crystal, case, functional, remark, segregation energy from a substitutional site in bulk Cu (negative if bound) [eV]
Ru segregated at the Σ9 (221)[1-10] symmetric tilt grain boundary in fcc Cu, "solute at the Cu site with the most free volume, 1 atom per 0.77 nm²", DFT-r2SCAN, this method missed its lab check, 0.10